Al$_{4}$As$_{3}$BBi$_{2}$ (R3m), keeping the Al$_{4}$BAs$_{3}$Sb$_{2}$ lattice | DFT-PBEsol | density of states within about 0.2 eV of the Fermi energy: 0.103 states/eV per atom
C$_{4}$MoTi$_{2}$V (R3m) | DFT-PBEsol | softest optical mode frequency at q = 0 (negative if unstable): 119.8 cm-1